Calculated properties

gas-phase dissociative electron attachment e⁻ + TeH(SMe) → TeH + SMe⁻ by r2SCAN-D4//ωB97X-D3(BJ) (remark: not checked against measurements) => thermodynamic threshold energy at 0 K 0.31 eV
gas-phase dissociative ionization e⁻ + B(O)Me → BMe + O⁺ + 2 e⁻ by CCSD(T)//ωB97X-D3(BJ) (remark: not checked against measurements) => thermodynamic threshold energy at 0 K 22.64 eV
gas-phase reaction e + FeF(CO)2 → Fe(CO)2 + F⁺ + 2e by ωB97M-V//ωB97X-D3(BJ) (remark: not checked against measurements; the double hybrid and the other functionals disagree; a ground state's spin is unsure) => thermodynamic threshold energy at 0 K 22.53 eV
Cu⁺ + Cl⁻ ion-pair channel in gas-phase electron–CuCl collisions by PBE0-D3(BJ)//ωB97X-D3(BJ) (remark: not checked against measurements) => thermodynamic threshold energy at 0 K 8.09 eV
the gas-phase dissociative ionization e⁻ + GaBr3(NCMe) → GaBr2(NCMe) + Br⁺ + 2 e⁻, NCMe: acetonitrile by ωB97M-V//ωB97X-D3(BJ) (remark: not checked against measurements) => thermodynamic threshold energy at 0 K 15.39 eV
dissociative ionization of gas-phase MnOF2 by electron impact to give MnF2⁺ + O + 2e⁻ by B2GP-PLYP-D3(BJ)//ωB97X-D3(BJ) (remark: not checked against measurements; spin-contaminated) => thermodynamic threshold energy at 0 K 12.99 eV
gas-phase dissociative electron attachment e⁻ + Rh(MeCp)(cod) → Rh(MeCp)⁻ + cod, cod: 1,5-cyclooctadiene by PBE0-D3(BJ)//ωB97X-D3(BJ) (remark: not checked against measurements) => thermodynamic threshold energy at 0 K 3.06 eV
the gas-phase dissociative ionization e⁻ + Mg(OMe)2 → Mg(OMe) + OCH3⁺ (rearranged) + 2 e⁻ by CCSD(T)//ωB97X-D3(BJ) (remark: not checked against measurements) => thermodynamic threshold energy at 0 K 11.31 eV
gas-phase dissociative electron attachment e⁻ + PtMe(cod) → PtMe⁻ + cod, cod: 1,5-cyclooctadiene by B2GP-PLYP-D3(BJ)//ωB97X-D3(BJ) (remark: not checked against measurements) => thermodynamic threshold energy at 0 K 0.80 eV
gas-phase ion-pair formation e⁻ + Al(vinyl)3 → Al(vinyl)2⁺ + C2H3⁻ + e⁻ by ωB97M-V//ωB97X-D3(BJ) (remark: not checked against measurements) => thermodynamic threshold energy at 0 K 9.45 eV
gas-phase ion-pair formation e⁻ + HNsBu2 → CH3CHNHCH(CH3)CH2CH3⁺ + C2H5⁻ + e⁻, parent molecule: di-sec-butylamine by B2GP-PLYP-D3(BJ)//ωB97X-D3(BJ) (remark: not checked against measurements) => thermodynamic threshold energy at 0 K 8.59 eV
gas-phase dissociative electron attachment e⁻ + Mg(OH)(OEt) → Mg(OEt)⁻ + OH by PBE0-D3(BJ)//ωB97X-D3(BJ) (remark: not checked against measurements) => thermodynamic threshold energy at 0 K 3.19 eV
the gas-phase dissociative ionization e⁻ + GeCl2(NMe3) → GeCl2 + NMe3⁺ + 2 e⁻ by r2SCAN-D4//ωB97X-D3(BJ) (remark: not checked against measurements) => thermodynamic threshold energy at 0 K 8.64 eV
the gas-phase dissociative ionization e⁻ + TiFCl → TiF⁺ + Cl + 2 e⁻ by r2SCAN-D4//ωB97X-D3(BJ) (remark: not checked against measurements) => thermodynamic threshold energy at 0 K 12.12 eV
gas-phase dissociative ionization e⁻ + MoCl2(NMe2) → MoCl(NMe2) + Cl⁺ + 2 e⁻ by CCSD(T)//ωB97X-D3(BJ) (remark: not checked against measurements) => thermodynamic threshold energy at 0 K 17.17 eV
gas-phase dissociative ionization e⁻ + ZnMe(OMe) → ZnMe⁺ + OCH3 + 2 e⁻ by PBE0-D3(BJ)//ωB97X-D3(BJ) (remark: not checked against measurements) => thermodynamic threshold energy at 0 K 10.80 eV